Task: estimate the rVV10 result for La₂YF₃At₆ in Cm.
Answer: formation energy -2.41 eV per atom

Task: estimate the r²SCAN-L result for RuPb₂ in I4/mcm.
Answer: formation energy 0.23 eV per atom

Q: What does rev-vdW-DF2 give for D022 TiAl₃ in I4/mmm?
A: The formation energy is -0.41 eV per atom.
As measured, TiAl3 (I4/mmm) has a formation enthalpy of -142.26 kJ/mol (298 K).

Q: What does DFT (PBEsol) give for Cd₂AsP₃ in C2?
A: The formation energy is -0.08 eV per atom.

Q: What does DFT (PBEsol) give for Ba₅Bi₂OSe in P4/mmm?
A: The formation energy is -1.58 eV per atom.

Task: estimate the DFT (r2SCAN) result for Al3PAsSb in Cm.
Answer: formation energy -0.51 eV per atom

Q: What does vdW-DF3-opt1 give for Cs₂PdClBr₃ in Amm2?
A: The formation energy is -1.49 eV per atom.

Q: What does PET-OMat-S (machine-learned potential) give for Ta₂WRh in Fm3̄m?
A: The formation energy is -0.23 eV per atom.